{"formula": "Ta dissolved interstitially in amorphous silicon nitride SiN:H with 20% H", "case": "q = +4, average of the lowest-energy sites of the cells", "xc": "DFT-r2SCAN", "remark": "this method missed its lab check; the glass is a bond-switching model; the guest binds to a flaw of the glass in some cells", "minimum interatomic distance to Ta [Å]": 1.91}
{"formula": "Si", "sg": "Fd-3m, cubic", "case": "substitutional Ta on the Si site at the 90° Shockley partial dislocation, Burgers vector 1/6⟨112⟩, line along ⟨110⟩, glide plane (111), core structure: glide set, with the double-period reconstruction, one defect per 15.4 Å of line", "xc": "DFT-r2SCAN", "Ta nearest-neighbour distance at the dislocation core (q = 0) [Å]": 2.41, "Löwdin charge on Ta at the dislocation core in charge state 0 [e]": 0.51, "Hirshfeld magnetic moment of Ta at the dislocation core in charge state 0 [Bohr magnetons]": 0.54, "separation between the most favourable binding site and the centre of the dislocation core in charge state 0 [Å]": 0.4, "excess Voronoi volume of its most stable site in the clean dislocation core, for charge state 0 [%]": 2.3}